Simulation summary

Bismuth at the aluminum position in Al7BN8 [Cm] (alloy with ordered site occupancy, 4b crystallographic site with 4 adjacent nitrogen atoms, 1.88 Å away on average) was studied in r2SCAN, where its nearest-neighbor Bi-N distance (charge state +1) equals 2.09 angstrom, its distance of the Bi atom from the lattice site, charge +1 equals 0.13 angstrom, its nearest-neighbor Bi-N distance (charge state 0) equals 2.14 angstrom, its distance of the Bi atom from the lattice site, charge 0 equals 0.17 angstrom, its nearest-neighbor Bi-N distance (charge state -1) equals 2.19 angstrom and its distance of the Bi atom from the lattice site, charge -1 equals 0.24 angstrom.